## Ca5Al2 (Ibam, No. 72), (101) surface plane
r2SCAN meta-GGA results
surface energy: 0.6 J/m2

## Hf3NiPt2 (Cmcm, No. 63), (131) surface plane, NM calculation
r2SCAN meta-GGA results
surface energy: 1.7 J/m2

## Zn3(IO6)(IO3) (R3, No. 146), (0001) surface plane
r2SCAN meta-GGA results
surface energy: 0.3 J/m2

## double perovskite Ba2YBiO6 (Fm-3m, No. 225), (210) surface plane
r2SCAN meta-GGA results
surface energy: 1.2 J/m2

## Cs3Ag2H4Br4F5 (P-42m, No. 111), (001) surface plane
r2SCAN+rVV10 results
surface energy: 0.3 J/m2

## Ti2Co3Ni3 (Pmmm, No. 47), (111) surface plane
r2SCAN meta-GGA results
surface energy: 2.7 J/m2

## Pt3AuPb4 (P-3m1), (10-10) surface
r2SCAN meta-GGA results
surface energy: 0.6 J/m2

## Ca2SnS4 (Pbam, No. 55), (101) surface plane
r2SCAN+rVV10 results
surface energy: 0.7 J/m2

## WPt3 (Pmmn, No. 59), (201) surface plane
r2SCAN meta-GGA results
surface energy: 2.2 J/m2

## ThZrBi (I4/mmm, No. 139), (116) surface plane
r2SCAN+rVV10 results
surface energy: 1.4 J/m2

## Ti5Si3N (P63/mcm, No. 193), (0001) surface plane
r2SCAN meta-GGA results
surface energy: 2.2 J/m2

## Mo3Ge2Si4 (Immm, No. 71), (021) surface plane
r2SCAN meta-GGA results
surface energy: 2.1 J/m2

## V2TeO7 (P212121, No. 19), (100) surface plane
r2SCAN meta-GGA results
surface energy: 0.2 J/m2

## NaBiHf2O6 (R3, No. 146), (01-12) surface plane
r2SCAN meta-GGA results
surface energy: 1.2 J/m2

## Ba11Au12Bi12 (P6322, No. 182), (10-10) surface plane
r2SCAN meta-GGA results
surface energy: 0.6 J/m2

## Ti4Ta2Ge3C4 (P-6m2, No. 187), (0001) surface plane
r2SCAN meta-GGA results
surface energy: 1.4 J/m2

## IrAsSe (Pca21), (010) surface
r2SCAN+rVV10 results
surface energy: 1.5 J/m2

## Zr4W3Re5 (R-3m, No. 166), (10-11) surface plane
r2SCAN meta-GGA results
surface energy: 3.0 J/m2

## Li8Th3HfTe12 (C2, No. 5), (26-1) surface plane
r2SCAN meta-GGA results
surface energy: 0.3 J/m2

## Mg12Zn3GeSe16 (I-43m), (211) surface
r2SCAN meta-GGA results
remark: may be polar
surface energy: 0.6 J/m2

## Mg3Pd13Si2 (P4/mmm), (113) surface
DFT (PBEsol) results
surface energy: 1.6 J/m2

## NbFe2 (Fd-3m, No. 227), (111) surface plane
r2SCAN meta-GGA results
surface energy: 2.7 J/m2

## LiCuSnTe2 (Pnma, No. 62), (102) surface plane
r2SCAN+rVV10 results
surface energy: 0.3 J/m2

## BiZnAsO6 (P-31c, No. 163), (0001) surface plane
r2SCAN meta-GGA results
surface energy: 0.8 J/m2

## AuScHf2N2 (P63/mmc, No. 194), (0001) surface plane
DFT-LDA results
surface energy: 2.2 J/m2

## Gd5Rh11 (P3m1, No. 156), (01-11) surface plane
r2SCAN meta-GGA results
surface energy: 1.7 J/m2

## K3NaSn2Se (Fd-3m, No. 227), (211) surface plane
r2SCAN+rVV10 results
remark: perhaps lowered by a distortion
surface energy: 0.4 J/m2

## CaYSi2Te6 (P-1, No. 2), (2-11) surface plane
r2SCAN+rVV10 results
surface energy: 0.4 J/m2

## LaTiGe3 (P63/mmc, No. 194), (0001) surface plane
r2SCAN meta-GGA results
surface energy: 1.3 J/m2

## Li2TiN2 (I41/acd), (110) surface
r2SCAN meta-GGA results
surface energy: 1.1 J/m2

## Zn15PtHf16O48 (P1), (101) surface
r2SCAN meta-GGA results
remark: may be polar
surface energy: 1.4 J/m2

## K2Zr3Pd9P7 (P-6, No. 174), (41-50) surface plane
r2SCAN meta-GGA results
remark: perhaps lowered by a distortion
surface energy: 1.0 J/m2